Task: estimate the r2SCAN-D4//ωB97X-D3(BJ) result for gaseous MoCl3(PMe3)⁺ (triplet, cation of: trichloro(trimethylphosphine)molybdenum) (remark: the singlet is spin-contaminated, so the true gap is probably about twice this).
Answer: electronic energy of the singlet state with respect to the triplet state 0.34 eV

Task: estimate the RPBE//r2SCAN+rVV10 result for the reaction Al* + TiF4(g) → [1 Ti in Al's place, with 1 F adsorbed]* + AlF3(g) at a top Al atom (originally bonded to 3 O) on clean α-Al2O3(0001) surface (cell area 1.37 nm²) (remark: not checked against measurements).
Answer: ΔE_rxn of the conversion -0.52 eV

Q: What does rev-vdW-DF2//r2SCAN+rVV10 give for the reaction CH3* + H* → CH4(g) (recombinative desorption) at two neighbouring top atoms (Ga-CH3 and Ga-H) on otherwise H-covered GaN(0001), strained by +3.0% in its plane (H on three top atoms in four, 1.11 nm² cell) (remark: r2SCAN+rVV10 missed its lab check on barriers)?
A: The E_act is 2.31 eV and the reverse activation energy from the adsorbed products is 0.78 eV.

Task: estimate the rev-vdW-DF2 result for AlH(CH3) adsorbed on the Al-terminated RuAl(100) surface.
Answer: d_min(Al–Ru), adsorbate Al to surface Ru 2.49 Å, shortest adsorbate-surface Al-Al bond length 2.56 Å, d_min(H–Al), adsorbate H to surface Al 1.77 Å, Al-C bond length of the adsorbed species 1.97 Å, C-H bond length of the adsorbed species 1.10 Å and Al-H bond length of the adsorbed species 1.77 Å

Task: estimate the transition-state theory on r2SCAN+rVV10 result for the reaction O-H* + MoOCl4 → O-MoOCl3* + HCl on amorphous TiO2 with 4.1×10¹⁴ OH/cm² (1.46 nm² surface unit cell, gas-phase pressure of 10 Pa) (remark: not checked against measurements; one patch of a glass that a learned potential made; with estimated vibrations).
Answer: Arrhenius activation energy for desorption of the gaseous product at 250 °C 0.43 eV, log₁₀ of the Arrhenius prefactor for desorption of the gaseous reaction product, in s⁻¹, at 250 °C 15.9 and log10 k in s⁻¹ for the product desorption step at 250 °C 11.8

Q: What does HSE06 give for Sn_W in free-standing monolayer 2H-WSe2 (remark: such values missed their lab check)?
A: The (-/2-) level relative to the valence band maximum is 1.90 eV, the (-/2-) level's depth below the conduction band minimum is 0.17 eV and the absolute (-1/-2) transition level (vacuum level = 0) is -3.57 eV.

Task: estimate the r2SCAN+rVV10 result for the etch step (*O)3Si(OCH3) + HF(g) → (*O)3SiF + CH3OH(g) (HF replacing OCH3) on α-cristobalite SiO2(101) surface with 4.9 single silanols/nm² (in-plane cell area of 1.63 nm²) (remark: this method missed its lab check on barriers).
Answer: E(TS) − E(adsorbed reactants) 1.13 eV, transition-state energy minus the sum of the isolated reactant energies 0.37 eV and reverse activation energy relative to the adsorbed products 1.27 eV

Task: estimate the rev-vdW-DF2 result for Ag at the coherent interface of Cu(111) with two sheets of h-BN (one solute atom per 0.66 nm², matched at 1:1 surface cells, rotated by 0°, BN strained by 0.7% and 0.7%) (remark: not checked against measurements; an idealized interface, with no sites tried inside the BN).
Answer: energy change on moving the solute from a substitutional site in bulk Cu to the most stable segregation site -0.43 eV

Task: estimate the optB88-vdW//rev-vdW-DF2 result for SiBr3Cl(ads) → SiBr2Cl(ads) + Br(ads) on Si-terminated tetragonal MoSi2(112) (remark: not checked against measurements).
Answer: reaction energy with each species adsorbed separately -1.58 eV

Q: What does r2SCAN+rVV10 give for an M-phase (P21/c) HfO2 (010) film with 6 layers of metal ions and vacuum on both sides (bare slab, in-plane cell relaxed, areas from the unrelaxed cell) (remark: not checked against measurements)?
A: The effective co-ordination number of cation layer 1, counting inwards from each face and averaging the two is 5.3, the effective co-ordination number of cation layer 2, counting inwards from each face and averaging the two is 6.5 and the effective co-ordination number of cation layer 3, counting inwards from each face and averaging the two is 6.6.

Q: What does r2SCAN-D4//ωB97X-D3(BJ) give for the gas-phase reaction e + ZrFCl3 → ZrCl3 + F⁺ + 2e (remark: not checked against measurements)?
A: The thermochemical threshold Eth(0 K) is 24.05 eV.

Q: What does r²SCAN give for a Zn atom (bonded to 4 O at 1.91 to 1.97 Å) in amorphous In-Zn oxide (In:Zn = 1:1) (defect-free, quenched sample 4) (remark: such values missed their lab check; a learned potential made the glass)?
A: The C_Q(⁶⁷Zn) is 23.9 MHz and the electric field gradient asymmetry parameter is 0.77.

Q: What does RPBE on rescaled r2SCAN geometries give for S at a vacancy trap on the Si sublattice of ruthenium monosilicide (space group Pm-3m) (S coordinated by 8 Ru and 5 Si, vacancy formation energy included, S referenced to S2 gas and removed Si to elemental Si) (remark: not checked against measurements)?
A: The energy of solution ΔE_sol (ZPE not included) is 2.01 eV and the impurity solution energy after r2SCAN zero-point correction is 2.03 eV.

Task: estimate the HSE06 result for an unsaturated bond on a Si atom bonded to three O atoms, close to the interface of SiO2 on Si(001) (3.1 Å into the amorphous SiO2 from interface 1, total charge 0, reaction: Si• + H2 → Si-H + H) (remark: one path at one site in one model; the products have a lower arrangement; this method missed its lab check).
Answer: Ea,rev 0.19 eV and reaction energy, ΔE 0.26 eV

Task: estimate the r2SCAN ΔSCF result for the metal atom (of those within 4 Å) whose 1s level changes most at interstitial H (charge +1) in amorphous GaZnO_x (Ga/Zn = 1/5) (remark: not checked against measurements; a learned potential made the glass; without the cell's charged background, about 0.2 eV higher per unit of positive charge; some sites include a lasting rearrangement of the glass).
Answer: Zn 2p core-level shift (CLS) averaged over 6 Zn sites and referenced to the mean Zn binding energy in the defect-free film 0.20 eV, ΔEB(Zn 2p) relative to the Zn average in the defect-free film (minimum of 6 Zn sites) -0.14 eV and ΔBE(Zn 2p) relative to the Zn mean in the defect-free film (max of 6 Zn sites) 0.65 eV

Task: estimate the HSE06 result for an O atom (bonded to 4 Hf at 2.17 to 2.28 Å; 1.7 Å into the amorphous HfO2 from the interface) in a stack of HfO2 on In-terminated InP(001) (remark: one small model of the interface).
Answer: ground-state intrinsic atomic orbital (IAO) charge on the oxygen atom -0.81 e

Q: What does r2SCAN on r2SCAN+rVV10 geometries give for reacted EtSH (split into C2H5S (on In) and H (on O)) on bixbyite (Ia-3) In2O3 with a hydroxylated (111) face carrying bridging OH at an areal density of 3.4 nm⁻² (areal coverage of 0.56 per square nanometer) (remark: other products may be lower)?
A: The adsorption-induced vacuum level shift ΔE_vac (relative to the surface without adsorbate) is 0.24 eV.

Task: estimate the r²SCAN result for an O atom (bonded to 3 Ga; 2.69 Å from the defect) at an O vacancy holding two H (charge 0; as two H on metals; the missing O was bonded to 3 Ga; nearest metals Ga at 1.8 Å, Ga at 1.8 Å, Ga at 2.5 Å, Ga at 3.1 Å and Ga at 3.5 Å) in a-Ga2O3 (remark: such values missed their lab check; a learned potential made the glass).
Answer: C_Q(¹⁷O) 5.32 MHz and electric field gradient asymmetry parameter 0.54

Q: What does r2SCAN+rVV10 give for the reaction Ru(tmm)(CO)3 → Ru(tmm)(CO)2* + CO (Ru(tmm)(CO)3 = tricarbonyl(trimethylenemethane)ruthenium) at a full inhibitor layer of hexafluoroacetylacetone (enol) (bound by Hhfac + NH2* → C5HO2F6* + NH3; 1.7 per nm²) on a-Si3N4 with 4.3 NH2/nm² and 4.3 NH/nm² (supercell area of 1.16 nm²) (remark: an unconfirmed saddle; one patch of a glass that a learned potential made; the slab has a lower form)?
A: The Bader partial charge on the reacting N atom in the transition-state structure is -1.53 e, the Bader partial charge on the reacting Ru atom in the transition-state structure is 0.86 e and the Bader partial charge on the reacting C atom in the transition-state structure is 1.08 e.

Q: What does HSE06 give for a complex of substitutional nitrogen on the carbon site and a carbon monovacancy in 3C-carborundum (space group F-43m) (3C polytype, charge 0, spin 1/2, about Cs symmetry, nucleus: Si with 4 C at 1.88 to 1.89 Å, 3.05 Å from the atom with the most spin, mean of 2 alike) (remark: the isotropic part lacks core polarization)?
A: The ²⁹Si a_iso is -9.48 MHz and the axial spin-dipolar term b of the ²⁹Si A-tensor (A∥ = a_iso + 2b) is -1.34 MHz.

Q: What does r2SCAN+rVV10 give for wurtzite Al0.67Sc0.33N doped with 8.33% La on the cation sites (film orientation (0001), -1% biaxial strain, Al28Sc16La4N48 simulation cell, one quasi-random structure)?
A: The V/N_cation is 24.25 Å^3, the c/a is 1.564, the ū (cell-averaged internal parameter) is 0.3914 and the mean of the two in-plane normal stresses (positive in tension) is -2.7 GPa.

Task: estimate the r2SCAN+rVV10//rev-vdW-DF2 result for the reaction IrO(EtCp)* → Ir(EtCp)* + O* on Ir(211) (remark: the same calculation in rev-vdW-DF2 missed its lab check).
Answer: intrinsic activation energy of the surface step, from the adsorbed reactant 0.39 eV

Task: estimate the r²SCAN result for a complex of substitutional oxygen on the nitrogen site and an aluminum monovacancy in wurtzite aluminium nitride (ground-state configuration in each charge state) (remark: not checked against measurements).
Answer: (-/2-) level relative to the valence band maximum 1.94 eV, shift per unit pressure of the (-1/-2) defect level measured from the valence band edge, ET − EV 6 meV/GPa and pressure coefficient of the depth of the (-1/-2) charge transition level below the conduction band edge 36 meV/GPa

Task: estimate the r2SCAN + SOC + a Boltzmann size-effect model result for RhZn (space group Pm-3m) (grain-boundary-free, perfectly rough surfaces (p = 0), orientationally averaged) (remark: not checked against measurements; its bulk resistivity comes from a calculation that missed its lab check).
Answer: electrical resistivity as a 5 nm thin film at 295 K 11.8 μΩ cm, electrical resistivity as a 10 nm thin film at 295 K 8.58 μΩ cm, electrical resistivity as a 20 nm thin film at 295 K 6.81 μΩ cm and electrical resistivity as a 50 nm thin film at 295 K 5.71 μΩ cm

Task: estimate the LAK result for YCu2Si2 (space group I4/mmm) (r2SCAN structure).
Answer: ρλ along the a axis at constant λ 17.4 ×10⁻¹⁶ Ω m², c-axis ρ₀λ figure of merit in the constant-mean-free-path approximation 14.9 ×10⁻¹⁶ Ω m² and ρλ (constant λ, from direction-averaged σ) 16.5 ×10⁻¹⁶ Ω m²

Q: What does r²SCAN give for C54 TiSi2(001) with one adsorbed C atom per cell (157 Å² surface cell, with a the shortest axis and c the longest) (remark: not checked against measurements; the bare face reconstructs in this cell)?
A: The share of surface-reflected electrons that conserve k∥ is 0.58 and the fraction of electron reflection that is interband is 0.36.

Task: estimate the rev-vdW-DF2 result for the band of the scissor of SiH2 bonded to Ge and Si (mixed with the scissor of SiH2 bonded to Si; one mode per cell) at the reacting site after the step Si2H6(g) → Si2H5* + H* (at the two atoms of one dimer (bare Si and bare Ge)) on clean Si(001)-2×1 (2.4 nm² cell) (remark: the product may have lower forms).
Answer: harmonic vibrational frequency 881 cm^-1

Task: estimate the HSE06 on r2SCAN geometries result for an O atom (bonded to 1 In and 3 Ga; 3.00 Å from the defect) at an O vacancy (charge 0; the missing O was bonded to 3 Ga; nearest metals Ga at 1.5 Å, Ga at 1.6 Å, Ga at 2.2 Å, Ga at 3.5 Å and Ga at 3.9 Å) in amorphous InGaO_x (In/Ga = 1/5) (remark: such values missed their lab check; a learned potential made the glass).
Answer: C_Q(¹⁷O) -3.05 MHz

Task: estimate the ωB97X-D3(BJ) result for the entrance-channel complex of the gas-phase TiBr4 + N2H4 → Ti(NH2NH)Br3 + HBr protolysis (calculated as a singlet).
Answer: length of the Ti–Br bond that is cleaved in the reaction 2.46 Å, Mayer bond order for the titanium–bromine bond that undergoes cleavage in the reaction 0.97, length of the H–N bond that is cleaved in the reaction 1.01 Å, Mayer bond order for the hydrogen–nitrogen bond that undergoes cleavage in the reaction 0.93, Ti-N bond distance (bond that forms during the reaction) 2.17 Å and MBO of the Ti–N bond that forms in the reaction 0.89

Task: estimate the ωB97M-V//ωB97X-D3(BJ) result for the gas-phase dissociation ZnEt2(OMe2) → ZnEt2 + Me2O (remark: not checked against measurements).
Answer: bond dissociation energy D_0 0.29 eV

Task: estimate the rev-vdW-DF2 result for one Ir atom on suspended single-layer 1H-TaS2 with two vertically aligned S vacancies, one per face (where the adatom comes to rest) (remark: the same calculation in r2SCAN+rVV10 missed its lab check).
Answer: out-of-plane distance from the centre plane of the sheet 1.18 Å

Task: estimate the PBEsol result for wurtzite GaN doped with 4.17% Lu on the cation sites (unstressed single-domain crystal, disorder represented by a single Ga46Lu2N48 quasirandom cell) (remark: the same calculation in r2SCAN+rVV10 missed its lab check).
Answer: piezoelectric modulus d33 3.3 pm/V, piezoelectric modulus d31 -1.7 pm/V, piezoelectric modulus d15 -3.4 pm/V and substrate-clamped piezoelectric response d33,f along c 2.34 pm/V